Calculated properties

Task: estimate the HSE06 result for NaZnAs (P4/nmm).
Answer: calculated bandgap 1.2 eV

Q: What does HSE06 give for CuBSeS (Cc)?
A: The calculated bandgap is 2.4 eV.

Q: What does HSE06 give for hexagonal MgLa₄Si₃O₁₃ (P6₃)?
A: The calculated bandgap is 6.3 eV.

Q: What does optB86b-vdW give for rhombohedral neodymium oxyfluoride (R-3m) (remark: 4f levels left out)?
A: The calculated bandgap is 4.5 eV.

Task: estimate the DD-r2SCANH result for cubic ErSm₃O₆ (Ia-3) (remark: 4f levels left out).
Answer: calculated bandgap 6.1 eV

Q: What does DD-RSH-CAM with spin-orbit coupling give for ScSbSe3 (Pnma)?
A: The calculated bandgap is 1.7 eV.

Q: What does HSE06+D3 give for PbSb2Te4 (R-3m)?
A: The calculated bandgap is 0.4 eV.

Q: What does HSE06 give for monoclinic lanthanum orthoantimonate (P2₁/c)?
A: The calculated bandgap is 5.0 eV.

Task: estimate the G0W0 with spin-orbit coupling result for monoclinic Rb₂SiS₃ (C2/m).
Answer: calculated bandgap 5.2 eV

Q: What does HSE06 give for monoclinic In₉Ra₁₉N₉ (C2/m)?
A: The calculated bandgap is 0.0 eV.

Task: estimate the HSE06 result for Rb2TiTeO6 (R3).
Answer: calculated bandgap 4.0 eV

Task: estimate the DD-RSH-CAM with spin-orbit coupling result for orthorhombic Ga₆Ra₅O₁₄ (Cmc2₁).
Answer: calculated bandgap 5.6 eV

Q: What does r2SCAN give for orthorhombic Bi₂In₂Sc₅ (Cmce)?
A: The calculated bandgap is 0.0 eV.

Q: What does B3LYP give for rhombohedral Au₃₁NaS₁₆ (R-3m)?
A: The calculated bandgap is 3.2 eV.

Experimentally, Si3N4 (amorphous) has a band gap of 4.8 eV (photoelectron spectroscopy).
Task: estimate the HSE06 result for beta-silicon nitride.
Answer: calculated bandgap 5.8 eV

Q: What does HSE06 give for monoclinic SnZnSbAs (Cc)?
A: The calculated bandgap is 0.5 eV.

Task: estimate the LDA result for trigonal lithium zirconium nitride (P-3m1).
Answer: calculated bandgap 1.7 eV

Task: estimate the HSE06 result for Gd7BiNi8O16 (C2/m).
Answer: calculated bandgap 2.6 eV

Task: estimate the r2SCAN result for monoclinic Nb₄₈Si₁₆C (P2) (spin polarization neglected).
Answer: calculated bandgap 0.0 eV

Task: estimate the DD-RSH-CAM result for cubic Mg₆SiO₈ (Fm-3m).
Answer: calculated bandgap 9.0 eV

Q: What does HSE06 give for monoclinic Mo₂SnO₈ (P2/c)?
A: The calculated bandgap is 4.0 eV.

Q: What does HSE06 give for rhombohedral TiPdSr₂O₆ (R-3)?
A: The calculated bandgap is 2.4 eV.

Q: What does HSEsol give for monoclinic Zn₁₁Mg₁₂SiSe₂₄ (Pm)?
A: The calculated bandgap is 1.3 eV.

Q: What does HSE06 give for RhIn31Sb32 (P-43m)?
A: The calculated bandgap is 0.0 eV.